## otherwise uncovered (10-10) surface of GaN, reaction H* + H* → H2(g) (recombinative desorption) at two bonded surface atoms (B-H and N-H), surface cell area 1.32 nm²
r²SCAN+rVV10 results
Bader partial charge of the reacting boron atom at the transition state: 2.23 e
Bader partial charge of the reacting nitrogen atom at the transition state: -1.81 e